According to r2SCAN with half a core hole, an O atom (neighbours Ga at 1.82 Å (which has 4 O), In at 2.13 Å (5 O), Zn at 2.21 Å (5 O), In at 2.45 Å (6 O)) in In-Ga-Zn oxide (amorphous, 2:1:1 metal atomic ratio) (quenched structure 5, no defects, broadening of 1 eV, energy axis shifted so the ZnO peak matches experiment) (remark: such values missed their lab check; a learned potential made the glass) has an onset of the O K-edge absorption (where the cross-section reaches 0.25 Mb) of 531.68 eV, a centroid of the O K-edge absorption (over 528 to 548 eV) of 538.73 eV, a peak energy of the O K-edge absorption (1st of 3 peaks) of 533.5 eV, a peak energy of the O K-edge absorption (2nd of 3 peaks) of 535.7 eV and a peak energy of the O K-edge absorption (3rd of 3 peaks) of 538.8 eV.

According to r2SCAN with semicore states, a Zn atom (bonded to 4 O at 1.91 to 2.05 Å) in a-Ga-Zn-O (cation ratio Ga:Zn = 5:1) (undefected host, quenched structure no. 6) (remark: such values missed their lab check; a learned potential made the glass) has a quadrupole coupling C_Q of ⁶⁷Zn of 20.8 MHz.

At the GGA-PBEsol level, Ru at the Cu(111)/Ta-terminated rock-salt TaN(111) coincidence interface (interfacial solute density of one atom per 0.72 nm², 13:9 surface cells in coincidence at 13.9°, TaN side strained by -2.3% and -2.3%) (remark: not checked against measurements; an idealized interface, with no sites tried inside the TaN; the partner has distorted) shows a segregation energy from a substitutional site in bulk Cu (negative if bound) (most stable site) of -0.77 eV.

At the r2SCAN+rVV10//rev-vdW-DF2 level, CH2N* → HCN* + H* on Si-terminated Mo3Si(110) with 17.7 Si/nm² preadsorbed (1.35 nm² of surface per periodic cell) (remark: the same calculation in rev-vdW-DF2 missed its lab check on clean surfaces' barriers; the surface itself rearranges; the layer rearranges into a lower form than its reference; the search may have missed a lower arrangement of the layer) shows a reverse activation barrier from the separately adsorbed products of 0.98 eV.

According to HSE06//r2SCAN+rVV10, a rearranged form of bare β-Si3N4(0001), after adsorbing 12.0 Cl per nm² (1.50 nm² cell) (remark: a rebuilt layer, which a real surface needn't reach) has a highest occupied level of the slab's upper half (relative to vacuum) of -7.18 eV and a lowest unoccupied level of the slab's upper half (relative to vacuum) of -3.40 eV.

At the r2SCAN+rVV10 level, the band of the O-H stretch of OH bonded to Hf (one mode per cell) at the reacting site before the step O-H* + MoO2Cl2 → O-MoO2Cl* + HCl on amorphous HfO2 with 6.7 OH per nm² (1.2 nm² cell) (remark: not checked against measurements; one small patch, and a learned potential made the glass) shows an infrared intensity (per cell, field normal to the surface) of 10 km/mol.

At the r2SCAN+rVV10 level, the reaction Ge-Ge + H2S → Ge-SH + H-Ge of one molecule with one Ge-Ge bond in GeSe (amorphous) (at one 2.59 Å bond picked for a low transition state, with the attacked Ge bonded to 3 Se and 1 Ge, and the leaving Ge to 2 Se and 2 Ge at angles of 95°, 100° and 168° to the bond, at the transition state) (remark: a learned potential made the glass; other bonds change too; a higher saddle may lie on the way) shows a Bader charge of the attacked Ge of 0.70 e, a Bader charge of the leaving Ge of 0.66 e, a Bader charge of the molecule's S of -0.39 e and a Bader charge of the transferred H of -0.03 e.

According to HSE06 ΔSCF on r2SCAN+rVV10 geometries, an O atom (bonded to 2 Si of the surface; O-surface Si 1.62 to 1.64 Å) of reacted O3 (split into 2 × O (on Si) and O (on Ge and Si)) on Si0.5Ge0.5(100)-(2×1), with one Cl on each dimer atom (coverage 0.82 per nm²) (remark: not checked against measurements; one random arrangement of the alloy; other products may be lower) has a core-level O 1s binding-energy shift (relative to O bonded to O in gaseous O3) of -4.57 eV.